DFT results

Calculations on a freestanding [010]-oriented nanowire, 0.85 nm in diameter, of titanium monosilicide [Pnma, no. 62] (14 atoms per repeat, as Ti7Si7) with RPBE on rescaled r2SCAN geometries (remark: this method missed its lab check on elements' work functions) yield a work function of 3.73 eV.
With RPBE on rescaled r2SCAN geometries, we obtain for a free-standing (11-20) slab, 1.17 nm thick, of tantalum mononitride [P-6m2, no. 187] (8 atomic layers) (remark: this method missed its lab check on elements' work functions) a work function of 4.15 eV.
Calculations on epitaxial Nb strained to the in-plane lattice of Ir(110) (3 monolayers) with r2SCAN+rVV10 yield a work function of 3.97 eV, a shortest distance from the first layer to substrate Ir of 2.72 Å, a Bader charge per atom of the first layer of 0.85 e, a magnitude of the top layer's Hirshfeld spin moment per atom of 0.48 μB and a top layer's d-band centre relative to the Fermi level of 0.76 eV.
Calculations on a pseudomorphic Nb overlayer on single-layer WSe2 (1 monolayer) with r2SCAN+rVV10 yield a work function of 4.41 eV, a shortest distance from the first layer to substrate Se of 2.50 Å, a Bader charge per atom of the first layer of 0.59 e, a magnitude of the top layer's Hirshfeld spin moment per atom of 0.00 μB and a top layer's d-band centre relative to the Fermi level of 0.38 eV.